Calculated properties

formula & symmetry & functional & highest principal refractive index n$_{max}$ (633 nm) \\
\hline
AuBiO$_3$ & Pbcm, #57 & r2SCAN with the gap of HSE06, with independent particles & 2.91 \\